Calculated properties

1. Li4TiO4 (space group Cmcm): r2SCAN+rVV10 min. optical phonon freq. 110 cm⁻¹, max. Gamma-point phonon frequency (incl. LO/TO splitting) 865 cm⁻¹
2. cubic Sc3VO6 (space group Ia-3): r2SCAN+U min. optical phonon freq. -216 cm⁻¹
3. tetragonal spinel CoMn2O4: r2SCAN+U min. optical phonon freq. 129 cm⁻¹
4. orthorhombic CuMnVO4 (space group Cmcm): r2SCAN+U min. optical phonon freq. 50 cm⁻¹
5. SrCaF4 (space group Cmc21): r2SCAN+rVV10 min. optical phonon freq. 20 cm⁻¹, max. Gamma-point phonon frequency (incl. LO/TO splitting) 541 cm⁻¹, combined spectral width of the hyperbolic regions 387 cm⁻¹, lowest polar transverse optical phonon frequency ω_TO 20 cm⁻¹
6. tetragonal ScHf2Sb (space group I-4): DFT (r2SCAN) min. optical phonon freq. 60 cm⁻¹, highest Γ-point phonon frequency without LO–TO splitting 256 cm⁻¹, frequency of Sc vibrating in phase with its periodic images 215.3 cm⁻¹
7. LiNbO3-type MnTiO3: r2SCAN+U min. optical phonon freq. 160 cm⁻¹
8. triclinic LiCrMo2O8 (space group P-1): r2SCAN+U min. optical phonon freq. 76 cm⁻¹
9. orthorhombic Dy3GaO6 (space group Cmc21): r2SCAN+rVV10 min. optical phonon freq. 76 cm⁻¹, max. Gamma-point phonon frequency (incl. LO/TO splitting) 690 cm⁻¹, combined spectral width of the hyperbolic regions 275 cm⁻¹, lowest polar transverse optical phonon frequency ω_TO 115 cm⁻¹
10. Gd3AsO7 (space group Pnma): DFT (r2SCAN) min. optical phonon freq. 55 cm⁻¹
11. trigonal Ti2V4O9 (space group P-3c1): r2SCAN+U min. optical phonon freq. 103 cm⁻¹
12. trirutile Cr2WO6: r2SCAN+U min. optical phonon freq. 96 cm⁻¹
13. monoclinic Fe4Ti2O9 (space group Cc): r2SCAN+U min. optical phonon freq. 91 cm⁻¹
14. monoclinic BaMo2(PO4)3 (space group Cc): r2SCAN+U min. optical phonon freq. 5 cm⁻¹